First-principles data

We ran r²SCAN on HSE06 geometries on the Nb_Hf-O_i complex in monoclinic HfO2 [P2_1/c] (charge 0, spin 1/2, about C1 symmetry) (remark: this charge is never the stable one) and found that its summed spin population Σρ(Hf) is -0.04 electrons, its summed spin population Σρ(Nb) is 0.00 electrons and its summed spin population Σρ(O) is 1.04 electrons.